When an iron-on-platinum substitution (site 1 of 3) in Co4Pt5Zn in P4/mmm (Fe doping level: 20%) is calculated with r2SCAN-L, the density of states within about 0.4 eV of the Fermi level is 0.744 states/eV per atom, the spin polarisation near the Fermi level is -54.77 %, the net spin moment of the cell is 11.43 μB and the largest spin moment on one atom is 2.783 μB. We ran PBEsol on PtPd4Ni4 in I4/mmm and found that its lowest optical phonon at the zone centre (negative if imaginary) is 102.1 cm⁻¹. When a (010)-oriented Al5As3Sb2 surface in Imm2 (film 10.4 angstroms in thickness) is calculated with optPBE-vdW, the ionization potential is 5.2 eV. We ran PBEsol on a neutral oxygen vacancy defect (next to 3 V) in SrV2O5 in P2_1/m (supercell size: 32 atoms) (remark: doubtful: it relaxed to a cell whose proportions differ from the given one's by over 8%) and found that its calculated widest gap near the Fermi level is 0.244 eV and its calculated gap between filled and empty levels is 0.244 eV. When a (010)-oriented NbCoP surface in Pnma (film 7.1 angstroms in thickness) is calculated with LDA (remark: doubtful: it includes the strain energy of another functional's geometry), the surface energy is 3.0 J/m2. We ran PET-MAD-S 1.6 (machine-learned potential) on Y2InN in Cmcm and found that its lowest optical phonon at the zone centre (negative if imaginary) is 68.62 cm⁻¹. We ran GW (G0W0@r2SCAN) on a sulfur-on-selenium substitution (site 2 of 2) in Ca2MgSe3 in Immm (site fraction 1/15) and found that its calculated widest gap near the Fermi level is 3.869 eV and its calculated gap between filled and empty levels is 3.869 eV. When IrPd2AgO6 in R3 is calculated with MS1, the formation energy is -0.4 eV/atom.